Computed values

According to r2SCAN+rVV10, the etch step (*C)3Si• + C2F6(g) → (*C)3SiF + CF3(CF2)(g) (the dangling bond taking F from C2F6) on 4H-SiC(0001) with a single hydrogen atom chemisorbed on each first-layer Si atom (0.98 nm² cell) (remark: on the hexagonally stacked one of this polytype's two terraces; charges from the smooth valence density) has a Bader charge of the reacting Si atom at the transition state of 2.41 e, a Bader charge of the reacting F atom at the transition state of -0.63 e and a Bader charge of the reacting C atom at the transition state of 1.62 e. At the optB88-vdW//rev-vdW-DF2 level, the TaCl* → Ta* + Cl* step on Si-terminated TaSi2(10-12) carrying a preadsorbed chlorine density of 5.2 per nm² (1.53 nm² cell) (remark: this method puts whole depositions too far uphill; the layer rearranges into a higher form than its reference, and a lower one may exist; the surface itself rearranges) shows a reaction energy (each species adsorbed separately) of 1.45 eV. According to PBEsol on HSE06 geometries, Sc on Hf's site next to Sc on Hf's site in HfZrO4 [Pc] (polar orthorhombic phase, Hf and Zr in alternate (001) planes, charge -1, spin 1/2, about C1 symmetry, nucleus: Sc with 7 O at 2.06 to 2.30 Å, part of the defect, 2.25 Å from the atom with the most spin) (remark: transition-metal guests' couplings missed their lab check; this charge is never the stable one) has an isotropic ⁴⁵Sc hyperfine coupling a of -8.70 MHz and an axial ⁴⁵Sc hyperfine coupling b (A∥ = a + 2b) of 0.63 MHz. At the DD-RSH-CAM level, Zn-site Zr in Zn4SeS3 [P-43m] (an ordered alloy) shows a zero phonon line (hole capture at charge +1) of 1.93 eV, a relaxation energy (hole capture at charge +1) of 0.41 eV, a mean phonon energy (hole capture at charge +1) of 35 meV, a lower bound on the Huang Rhys factor (hole capture at charge +1) of 11.6, a classical barrier to nonradiative capture (hole capture at charge +1) of 1.42 eV and an emission peak if radiative (hole capture at charge +1) of 1.53 eV. At the RPBE//r2SCAN+rVV10 level, the reaction Ti(NMe2)4 → Ti(NMe2)3* + NMe2* (dissociative adsorption) on RuO2(110) surface without adsorbates (1.18 nm² cell) (remark: not checked against measurements; its electronic state is in doubt; r2SCAN+rVV10's magnetism here may be an artefact) shows an adsorption energy before reaction (negative if bound) of 1.08 eV and a reaction energy (from the separated reactants to the product, at the best site found) of -1.06 eV. At the harmonic transition-state theory on optB88-vdW//rev-vdW-DF2 level, the reaction Cu(CH3)* + H* → Cu* + CH4* on Al/Cu-terminated θ-CuAl2(101) (remark: the same calculation in rev-vdW-DF2 missed its lab check on barriers) shows a log10 of the forward rate constant in s⁻¹ (200 °C, per site at unit coverages) of 1.1, a log10 of the forward rate constant in s⁻¹ (300 °C, per site at unit coverages) of 3.3, a log10 of the forward rate constant in s⁻¹ (400 °C, per site at unit coverages) of 4.9 and a log10 of the backward rate constant in s⁻¹ (300 °C, per site at unit coverages) of -2.5. According to rev-vdW-DF2, CH2CHCH adsorbed on (110)-oriented, Al/Ir-terminated IrAl after prior adsorption of 5.9 AlCl per nm² (1.02 nm² cell) (remark: this method missed its lab check on clean surfaces; the layer rearranges into a higher form than its reference, and a lower one may exist) has a formation energy (against CH4(g) and H2(g)) of 3.95 eV and a change in adsorption energy from the clean surface (positive if weaker) of 1.15 eV. At the r2SCAN+rVV10 level, polar Pca2₁ Hf0.5Zr0.5O2 containing Ba on 3.12% of cation sites together with compensating O-site vacancies on 1.56% of O sites ((111) film at -2% biaxial strain, one quasi-random Zr16Hf15BaO63 cell, uniform polarization reversal with the polar and spacer layers swapping roles) (remark: not checked against measurements) shows a switching barrier of 55.3 meV per formula unit, an energy of the reversed state relative to the start, with the dopants left in place of 41.6 meV per formula unit, a spontaneous polarization (half the charge switched along c) of 51.5 μC/cm² and a spontaneous polarization (normal to the film) of 30.7 μC/cm².